First-principles data

| Crystal | Space group | System | measured | Theory | Remark | Result |
|---|---|---|---|---|---|---|
| Cu4 Ga1 Pt1(10-10) surface | P-3m1 | 7.2 Å thick film | - | DFT-PBEsol | - | E_surf 1.24 J/m2 |
| Pd1 Ta2 Te6 | C2/m | free-standing 2D crystal, 1 ML | - | r2SCAN+rVV10 | - | average nearest-neighbor distance 2.714 Å; thickness d from the bottommost to the topmost atom 4.211 Å; a-axis lattice constant 3.597 Å; unit-cell parameter b 20.26 Å |
| Ge1 I4 Pb1 | C2/m | free-standing 2D crystal, 3-layer | - | DFT-HSE06 | doubtful | mh* (harmonic average over directions) 0.807 m_e |
| Al2 In3 Ti3(10-10) surface | P-62m | 19.2 Å thick film | - | DFT-PBEsol | - | E_surf 1.45 J/m2 |
| Co3AgAl4 | Im-3m | - | - | DFT-r2SCAN | - | mean density of states in a window of roughly ±0.4 eV centred on EF 0.330 states/eV per atom; spin polarization around the Fermi energy 6.60 %; largest on-site spin moment 0.919 Bohr magnetons |
| Ag1 Ba1 Te3 Y1 | Cmcm | - | - | DFT-r2SCAN | - | median energy of optical excitations 4.353 eV |
| In2AlSb3 | P1 | Se substituting for Sb (next to 3 Al, 1 In and 2 Sb), 1 in 18 | - | MVS | - | mean density of states in a window of roughly ±0.4 eV centred on EF 0.324 states/eV per atom |
| Ag3 Al1(11-20) surface | P-6m2 | 5.8 Å thick film | - | AM05 | - | WF 3.89 eV |
| rutile TiO2 | P4_2/mnm | cerium at the titanium position, site fraction 1/8 | - | DFT-HSE06 | doubtful: the cell isn't fully relaxed | ΔE_sub -0.18 eV |
| Ni3 Pt1 Zn4 | Pmmm | neutral nickel vacancy (next to 2 Ni, 2 Pt and 8 Zn), 32-atom supercell, referenced to the pure elements | - | DFT-HSE06 | doubtful: it includes the strain energy of another functional's geometry | formation energy 0.97 eV |
| Ag1 Hf1 In1 S3(110) surface | Cmcm | 3.5 Å thick film | - | DFT-r2SCAN | - | conduction band minimum below the vacuum level 4.44 eV |
| Mg2 Pd1 Pt1 | Cmmm | gold at the platinum position, 25% Au substitution | - | DFT-r2SCAN | - | mean density of states in a window of roughly ±0.4 eV centred on EF 0.266 states/eV per atom |
| Ga2 Mn1 Rh3 | P-3m1 | - | - | DFT-HSE06 | - | mean density of states in a window of roughly ±0.4 eV centred on EF 0.162 states/eV per atom; spin polarization around the Fermi energy 6.25 %; largest on-site spin moment 4.214 Bohr magnetons |
| Cl6 Cs2 Na1 U1 | Fm-3m | - | a = 10.935 Å | DFT-PBEsol | - | a-axis lattice constant 10.85 Å; calculated density 3.849 g cm⁻³; average nearest-neighbor distance 2.931 Å; mean separation ⟨d⟩ between cesium and its 12 closest neighbors 3.835 Å |
| ordered W0.1Mo0.9 | P4/mmm | - | - | DFT-HSE06 | - | mean density of states in a window of roughly ±0.4 eV centred on EF 0.461 states/eV per atom |
| B3 Re1 U1 | P6_3/mmc | yttrium at the uranium position, site fraction 1/6 | - | TM | - | mean density of states in a window of roughly ±0.4 eV centred on EF 0.513 states/eV per atom |
| Ga1 Mg2 N4 Sb1 | Pmc2_1 | - | - | GLLB-SC | - | electron band mass 0.22 m_e |
| Au2SnBi2 | P21/m | - | - | optB86b-vdW | doubtful: it includes the strain energy of another functional's geometry | formation energy from the elements -0.03 eV/atom |
| In2 Mn2 Nb3 Ta1 | I4/mmm | - | - | MACE-MPA-0 (machine-learned potential) | - | volume per atom 17.3 Å3/atom |
| Pb4 S3 Se3 Sn2 | Pmm2 | neutral selenium vacancy (site 2 of 3), 24-atom supercell, referenced to the pure elements | - | r2SCAN+rVV10+SOC | doubtful: it includes the strain energy of another functional's geometry | formation energy 2.24 eV |
| ordered In0.6Ga0.4P | I-4m2 | - | - | DFT-PBEsol | without LO-TO splitting | ω_max(Γ) 353 cm-1 |
| Ba6 Ca1 Sr8 | R-3 | - | - | DFT-PBEsol | - | formation energy from the elements 0.04 eV/atom |
| Ag4 Ca1 P2 | P4_2/mnm | - | - | PET-MAD-S 1.6 (machine-learned potential) | - | volume per atom 18.8 Å3/atom |
| Nb6WAl | Pm-3 | Ga substituting for Al, 1 in 4 | - | DFT (LDA) | doubtful: it includes the strain energy of another functional's geometry | ΔE_sub -0.14 eV |
| Sb1 Y2(110) surface | Pnma | 7.6 Å thick film | - | DFT-r2SCAN | - | mean density of states in a window of roughly ±0.2 eV centred on EF 1.120 states/eV per atom |
| Ga1 Ir2 Si1 Y1(100) surface | P4/nmm | 10.2 Å thick film | - | r2SCAN+SOC | - | mean density of states in a window of roughly ±0.2 eV centred on EF 0.605 states/eV per atom |
| Ca2PdIn | P4/mmm | (110) surface, 9.9 Å film | - | DFT-HSE06 | - | mean density of states in a window of roughly ±0.2 eV centred on EF 0.360 states/eV per atom |
| Al1 Co1 Ti1(001) surface | Cmcm | 8.0 Å thick film | - | EAM (force field) | - | E_surf 1.39 J/m2 |
| Ge6 Mo2 Ti1 | C222 | - | - | DFT (LDA) | - | mean density of states in a window of roughly ±0.4 eV centred on EF 0.423 states/eV per atom |
| Sc2Pd5Au5 | C2/m | neutral Au vacancy (next to 2 Au, 8 Pd and 2 Sc), 36-atom cell | - | WC | - | mean density of states in a window of roughly ±0.4 eV centred on EF 0.337 states/eV per atom |
| Pd3 Pt4 Sb1(100) surface | I4/mmm | 9.9 Å thick film | - | DFT-PBEsol | - | WF 5.19 eV |
| Sb1 Sn4 Sr3 | I4/mcm | neutral antimony-on-tin antisite defect, 32-atom supercell, referenced to the pure elements | - | PET-OMat-S (machine-learned potential) | - | formation energy -0.41 eV |